First-principles data

- cobalt arsenic sulfide (CoAsS) (space group No. 29): r²SCAN Co 3d electron count per atom (filled states) 7.9, cobalt 3d band centre (filled states only, valence band top at zero) -1.41 eV, As 4s electron count per atom (filled states) 1.7, arsenic 4s band centre (filled states only, valence band top at zero) -10.56 eV, As 4p electron count per atom (filled states) 3.3, arsenic 4p band centre (filled states only, valence band top at zero) -3.40 eV
- NpCdRb$_2$O$_6$ (space group No. 225): r²SCAN unscreened intraband plasma energy 1.86 eV, position of the lowest plasmon resonance 1.10 eV, transparency window width above the plasmon energy 1.21 eV, fraction of incident sunlight absorbed by an opaque specimen 78 %, T$_{lum}$ (film thickness 10 nm) 84 %, absorptive part ε$_2$ of the interband dielectric function averaged from 800 to 2500 nm 2.5
- TaCrLa$_2$N$_5$ (space group No. 4): r²SCAN atomic volume 13.8 Å^3/atom
- GaTl$_2$KCl$_6$ (space group No. 164): r²SCAN+rVV10 shifted to the HSE06 gap ordinary index n$_o$ at 589 nm (E ⊥ c) 1.82, RI at 589 nm (along c) 1.79